Y4Th3O12 (space group P1) / DFT (r2SCAN) / ΔEf: -3.95 eV atom⁻¹
tetragonal CsAgWO4 (space group I-4) / r2SCAN+rVV10 / ΔEf: -1.87 eV atom⁻¹